Computed values

compound; system; theory; remark; result
the reaction COH* → OH* + C* on Ru(0001); -; harmonic transition-state theory on rev-vdW-DF2; this method missed its lab check on barriers; "log10 of the forward rate constant in s⁻¹ at 200 °C 0.5; log10 of the forward rate constant in s⁻¹ at 300 °C 2.5; log10 of the forward rate constant in s⁻¹ at 400 °C 4.0; log10 of the reverse rate constant in s⁻¹ at 300 °C, per site at unit coverages 0.6"
the reaction Al(EtCp)(CH3)2* → Al(EtCp)(CH3)* + CH3* on Al/Ni-terminated NiAl(110); -; harmonic transition-state theory on optB88-vdW//rev-vdW-DF2; the same calculation in rev-vdW-DF2 missed its lab check on barriers; "log10 of the forward rate constant in s⁻¹ at 200 °C 13.0; log10 of the forward rate constant in s⁻¹ at 300 °C 13.1; log10 of the forward rate constant in s⁻¹ at 400 °C 13.1; log10 of the reverse rate constant in s⁻¹ at 300 °C, per site at unit coverages 11.4; log10 of the reactive uptake coefficient per gas-surface collision at T = 300 °C 0.0"
elementary step NH3* → NH2* + H* over Mo(110) in the presence of 1.1 adsorbed PhEt molecules per nm²; 1.75 nm² cell, PhEt: ethylbenzene; harmonic transition-state theory on rev-vdW-DF2; this method missed its lab check on clean surfaces' barriers; "log10 of the forward rate constant in s⁻¹ at 200 °C 5.8; log10 of the forward rate constant in s⁻¹ at 300 °C 6.9; log10 of the forward rate constant in s⁻¹ at 400 °C 7.7; log10 of the reverse rate constant in s⁻¹ at 300 °C, per site at unit coverages -0.9"
reaction SiHBr2* → SiBr2* + H* on Si-terminated ZrSi2(021) (axes c < a < b); -; harmonic transition-state theory on r²SCAN+rVV10//rev-vdW-DF2; the same calculation in rev-vdW-DF2 missed its lab check on barriers; "log10 of the forward rate constant in s⁻¹ at 200 °C 9.6; log10 of the forward rate constant in s⁻¹ at 300 °C 10.3; log10 of the forward rate constant in s⁻¹ at 400 °C 10.7; log10 of the reverse rate constant in s⁻¹ at 300 °C, per site at unit coverages 5.4"
the reaction H2O* → OH* + H* on N-terminated ε-TaN(10-11); -; harmonic transition-state theory on r²SCAN+rVV10//rev-vdW-DF2; the same calculation in rev-vdW-DF2 missed its lab check on barriers; "log10 of the forward rate constant in s⁻¹ at 200 °C 11.6; log10 of the forward rate constant in s⁻¹ at 300 °C 11.7; log10 of the forward rate constant in s⁻¹ at 400 °C 11.8; log10 of the reverse rate constant in s⁻¹ at 300 °C, per site at unit coverages -5.0; log10 of the reactive uptake coefficient per gas-surface collision at T = 300 °C 0.0"
the reaction cyclo[CH2CHCHCHCHCH]* → C6H6* + H* on N/Ti-terminated TiN(100); -; harmonic transition-state theory on r²SCAN+rVV10//rev-vdW-DF2; the same calculation in rev-vdW-DF2 missed its lab check on barriers; "log10 of the forward rate constant in s⁻¹ at 200 °C 6.3; log10 of the forward rate constant in s⁻¹ at 300 °C 7.6; log10 of the forward rate constant in s⁻¹ at 400 °C 8.5; log10 of the reverse rate constant in s⁻¹ at 300 °C, per site at unit coverages 7.7"
SiH3SiH2(a) → SiH3(a) + SiH2(a) at the Si-terminated NbSi2(10-12) surface; -; harmonic transition-state theory on optB88-vdW//rev-vdW-DF2; "the same calculation in rev-vdW-DF2 missed its lab check on barriers; the surface itself rearranges; the barrier may be far too high, as the path may not begin at the reactant's lowest pose"; "log10 of the forward rate constant in s⁻¹ at 200 °C 6.8; log10 of the forward rate constant in s⁻¹ at 300 °C 8.0; log10 of the forward rate constant in s⁻¹ at 400 °C 8.8; log10 of the reverse rate constant in s⁻¹ at 300 °C, per site at unit coverages 3.9"
SiH3CH2CHCH2(a) → CH2CHCH2(a) + SiH3(a) at the Si-terminated CoSi2(111) surface; -; harmonic transition-state theory on optB88-vdW//rev-vdW-DF2; the same calculation in rev-vdW-DF2 missed its lab check on barriers; "log10 of the forward rate constant in s⁻¹ at 200 °C 0.0; log10 of the forward rate constant in s⁻¹ at 300 °C 2.2; log10 of the forward rate constant in s⁻¹ at 400 °C 3.7; log10 of the reverse rate constant in s⁻¹ at 300 °C, per site at unit coverages -3.6; log10 of the reactive uptake coefficient per gas-surface collision at T = 300 °C -11.0"
iodine transfer from adsorbed SiI3N(CH3)2 to the Si-terminated TiSi(210) surface (b < c < a setting) to form adsorbed SiI2N(CH3)2; -; harmonic transition-state theory on optB88-vdW//rev-vdW-DF2; the same calculation in rev-vdW-DF2 missed its lab check on barriers; "log10 of the forward rate constant in s⁻¹ at 200 °C 12.1; log10 of the forward rate constant in s⁻¹ at 300 °C 12.2; log10 of the forward rate constant in s⁻¹ at 400 °C 12.3; log10 of the reverse rate constant in s⁻¹ at 300 °C, per site at unit coverages -3.4; log10 of the reactive uptake coefficient per gas-surface collision at T = 300 °C 0.0"
surface reaction CH3Cl_ads → CH3_ads + Cl_ads on single-crystal Rh(211); -; harmonic transition-state theory on RPBE//rev-vdW-DF2; -; "log10 of the forward rate constant in s⁻¹ at 200 °C 5.9; log10 of the forward rate constant in s⁻¹ at 300 °C 7.1; log10 of the forward rate constant in s⁻¹ at 400 °C 8.0; log10 of the reverse rate constant in s⁻¹ at 300 °C, per site at unit coverages -6.2; log10 of the reactive uptake coefficient per gas-surface collision at T = 300 °C -7.2"
reaction cod* + O* → cyclo[CH2CH2CHCHCH2CHCHCH]* + OH* on Cu(111); cod: 1,5-cyclooctadiene; harmonic transition-state theory on r²SCAN+rVV10//rev-vdW-DF2; the same calculation in rev-vdW-DF2 missed its lab check on barriers; "log10 of the forward rate constant in site⁻¹ s⁻¹ at 200 °C and unit coverages 7.6; log10 of the forward rate constant in site⁻¹ s⁻¹ at 300 °C and unit coverages 8.4; log10 of the forward rate constant in site⁻¹ s⁻¹ at 400 °C and unit coverages 8.9; log10 of the reverse rate constant in s⁻¹ at 300 °C, per site at unit coverages 5.8"
H elimination from cyclo[CH2CH2CH2CH2CH2CH2CH2CH]* to give cyclo[CH2CH2CH2CH2CH2CH2CHCH]* + H* on the Si-terminated (011) face of IrSi (b < a < c); -; harmonic transition-state theory on r²SCAN+rVV10//rev-vdW-DF2; the same calculation in rev-vdW-DF2 missed its lab check on barriers; "log10 of the forward rate constant in s⁻¹ at 200 °C 4.1; log10 of the forward rate constant in s⁻¹ at 300 °C 5.7; log10 of the forward rate constant in s⁻¹ at 400 °C 6.8; log10 of the reverse rate constant in s⁻¹ at 300 °C, per site at unit coverages 5.7"
the reaction CH3CHC(O)CHCHCHCH* + O* → CH3CHC(O)CHCHCHC* + OH* on Ir(111); -; harmonic transition-state theory on r²SCAN+rVV10//rev-vdW-DF2; the same calculation in rev-vdW-DF2 missed its lab check on barriers; "log10 of the forward rate constant in site⁻¹ s⁻¹ at 200 °C and unit coverages -0.6; log10 of the forward rate constant in site⁻¹ s⁻¹ at 300 °C and unit coverages 2.0; log10 of the forward rate constant in site⁻¹ s⁻¹ at 400 °C and unit coverages 3.8; log10 of the reverse rate constant in s⁻¹ at 300 °C, per site at unit coverages 3.3"
the reaction HCHO* → HCO* + H* on Ni/Si-terminated NiSi(010) (axes b < a < c); -; harmonic transition-state theory on rev-vdW-DF2; this method missed its lab check on barriers; "log10 of the forward rate constant in s⁻¹ at 200 °C 4.7; log10 of the forward rate constant in s⁻¹ at 300 °C 6.1; log10 of the forward rate constant in s⁻¹ at 400 °C 7.1; log10 of the reverse rate constant in s⁻¹ at 300 °C, per site at unit coverages 8.1; log10 of the reactive uptake coefficient per gas-surface collision at T = 300 °C 0.0"
surface reaction CH4(ads) → CH3(ads) + H(ads) on C49-TiSi2(021) with Si termination (lattice parameters a < c < b); -; harmonic transition-state theory on rev-vdW-DF2; "this method missed its lab check on barriers; the barrier may be too low, as DFT didn't follow the whole path"; "log10 of the forward rate constant in s⁻¹ at 200 °C -4.2; log10 of the forward rate constant in s⁻¹ at 300 °C -1.8; log10 of the forward rate constant in s⁻¹ at 400 °C -0.1; log10 of the reverse rate constant in s⁻¹ at 300 °C, per site at unit coverages -4.2; log10 of the reactive uptake coefficient per gas-surface collision at T = 300 °C -13.4"
the reaction CH3CHCHC* → CH2CHCHC* + H* on Al/Sc-terminated Al3Sc(111); -; harmonic transition-state theory on RPBE//rev-vdW-DF2; -; "log10 of the forward rate constant in s⁻¹ at 200 °C 2.7; log10 of the forward rate constant in s⁻¹ at 300 °C 4.4; log10 of the forward rate constant in s⁻¹ at 400 °C 5.6; log10 of the reverse rate constant in s⁻¹ at 300 °C, per site at unit coverages 5.7"
the reaction Mo(CO)4* → Mo(CO)3* + CO* on Si-terminated Mo5Si3(110); -; harmonic transition-state theory on r²SCAN+rVV10//rev-vdW-DF2; the same calculation in rev-vdW-DF2 missed its lab check on barriers; "log10 of the forward rate constant in s⁻¹ at 200 °C 11.7; log10 of the forward rate constant in s⁻¹ at 300 °C 11.9; log10 of the forward rate constant in s⁻¹ at 400 °C 12.0; log10 of the reverse rate constant in s⁻¹ at 300 °C, per site at unit coverages 7.9"
elementary step Mo(CO)2* + * → Mo(CO)* + CO* on tetragonal MoSi2(112) with Si termination; -; harmonic transition-state theory on optB88-vdW//rev-vdW-DF2; the same calculation in rev-vdW-DF2 missed its lab check on barriers; "log10 of the forward rate constant in s⁻¹ at 200 °C -3.9; log10 of the forward rate constant in s⁻¹ at 300 °C -1.0; log10 of the forward rate constant in s⁻¹ at 400 °C 1.1; log10 of the reverse rate constant in s⁻¹ at 300 °C, per site at unit coverages 9.6"
elementary step *AlH2(N(CH3)3) → *AlH2 + *N(CH3)3 on the Al termination of Al3Ti(110); -; harmonic transition-state theory on RPBE//rev-vdW-DF2; -; "log10 of the forward rate constant in s⁻¹ at 200 °C 8.4; log10 of the forward rate constant in s⁻¹ at 300 °C 9.3; log10 of the forward rate constant in s⁻¹ at 400 °C 9.9; log10 of the reverse rate constant in s⁻¹ at 300 °C, per site at unit coverages 9.6"
the reaction CH3NCH* → CH3N* + CH* on Si-terminated Mo3Si(110); -; harmonic transition-state theory on optB88-vdW//rev-vdW-DF2; the same calculation in rev-vdW-DF2 missed its lab check on barriers; "log10 of the forward rate constant in s⁻¹ at 200 °C 4.2; log10 of the forward rate constant in s⁻¹ at 300 °C 5.8; log10 of the forward rate constant in s⁻¹ at 400 °C 7.0; log10 of the reverse rate constant in s⁻¹ at 300 °C, per site at unit coverages 2.9"
CH3NC(CH2)NCH2(a) → CH3NC(CH2)N(a) + CH2(a) at the Si-terminated NiSi2(111) surface; -; harmonic transition-state theory on optB88-vdW//rev-vdW-DF2; the same calculation in rev-vdW-DF2 missed its lab check on barriers; "log10 of the forward rate constant in s⁻¹ at 200 °C 2.1; log10 of the forward rate constant in s⁻¹ at 300 °C 4.1; log10 of the forward rate constant in s⁻¹ at 400 °C 5.4; log10 of the reverse rate constant in s⁻¹ at 300 °C, per site at unit coverages 4.5"
N(CH3)3* + O* → CH3N(CH2)CH3* + OH* on W(110); -; harmonic transition-state theory on r²SCAN+rVV10//rev-vdW-DF2; the same calculation in rev-vdW-DF2 missed its lab check on barriers; "log10 of the forward rate constant in site⁻¹ s⁻¹ at 200 °C and unit coverages -1.9; log10 of the forward rate constant in site⁻¹ s⁻¹ at 300 °C and unit coverages 0.6; log10 of the forward rate constant in site⁻¹ s⁻¹ at 400 °C and unit coverages 2.4; log10 of the reverse rate constant in s⁻¹ at 300 °C, per site at unit coverages 3.3"
the reaction CH3OH* → CH3* + OH* on Al/Ir-terminated IrAl(110); -; harmonic transition-state theory on optB88-vdW//rev-vdW-DF2; the same calculation in rev-vdW-DF2 missed its lab check on barriers; "log10 of the forward rate constant in s⁻¹ at 200 °C -1.7; log10 of the forward rate constant in s⁻¹ at 300 °C 1.0; log10 of the forward rate constant in s⁻¹ at 400 °C 2.9; log10 of the reverse rate constant in s⁻¹ at 300 °C, per site at unit coverages -4.9; log10 of the reactive uptake coefficient per gas-surface collision at T = 300 °C -8.4"
the reaction CH2C(CH2)N* → CH2CN* + CH2* on Ni-terminated δ-Ni2Si(100) (axes b < a < c); -; harmonic transition-state theory on RPBE//rev-vdW-DF2; -; "log10 of the forward rate constant in s⁻¹ at 200 °C -1.0; log10 of the forward rate constant in s⁻¹ at 300 °C 1.5; log10 of the forward rate constant in s⁻¹ at 400 °C 3.2; log10 of the reverse rate constant in s⁻¹ at 300 °C, per site at unit coverages 1.3"
reaction CH* → C* + H* on Al-terminated Al3Ta(110); -; harmonic transition-state theory on RPBE//rev-vdW-DF2; -; "log10 of the forward rate constant in s⁻¹ at 200 °C -5.4; log10 of the forward rate constant in s⁻¹ at 300 °C -2.1; log10 of the forward rate constant in s⁻¹ at 400 °C 0.2; log10 of the reverse rate constant in s⁻¹ at 300 °C, per site at unit coverages 8.1"
elementary step MoNI2* + H* → MoNI* + HI* on β-Mo2N(001) with mixed Mo/N termination; -; harmonic transition-state theory on optB88-vdW//rev-vdW-DF2; "the same calculation in rev-vdW-DF2 missed its lab check on barriers; only an estimate, as no saddle converged"; "log10 of the forward rate constant in site⁻¹ s⁻¹ at 200 °C and unit coverages -8.0; log10 of the forward rate constant in site⁻¹ s⁻¹ at 300 °C and unit coverages -4.4; log10 of the forward rate constant in site⁻¹ s⁻¹ at 400 °C and unit coverages -1.8; log10 of the reverse rate constant in s⁻¹ at 300 °C, per site at unit coverages 10.9"
the reaction SiCl3CH3* → SiCl2CH3* + Cl* on Ru/Si-terminated CsCl-type RuSi(110); -; harmonic transition-state theory on optB88-vdW//rev-vdW-DF2; "the same calculation in rev-vdW-DF2 missed its lab check on barriers; DFT didn't follow the whole path"; "log10 of the forward rate constant in s⁻¹ at 200 °C 4.4; log10 of the forward rate constant in s⁻¹ at 300 °C 5.7; log10 of the forward rate constant in s⁻¹ at 400 °C 6.6; log10 of the reverse rate constant in s⁻¹ at 300 °C, per site at unit coverages -0.7; log10 of the reactive uptake coefficient per gas-surface collision at T = 300 °C -6.2"
the reaction Cu(hfac)(vtms)* → Cu(CF3C(O)CC(CF3)O)(vtms)* + H* on Al-terminated θ-CuAl2(001) precovered with 5.5 CH3 per nm²; 1.83 nm² cell, hfac: hexafluoroacetylacetonate, vtms: vinyltrimethylsilane, SiC5H12; harmonic transition-state theory on r²SCAN+rVV10//rev-vdW-DF2; "the same calculation in rev-vdW-DF2 missed its lab check on clean surfaces' barriers; the surface itself rearranges; the layer rearranges into a higher form than its reference, and a lower one may exist; it may split as it lands; may be too fast, as any rise to the separated fragments isn't counted"; "log10 of the forward rate constant in s⁻¹ at 200 °C -5.4; log10 of the forward rate constant in s⁻¹ at 300 °C -2.1; log10 of the forward rate constant in s⁻¹ at 400 °C 0.3"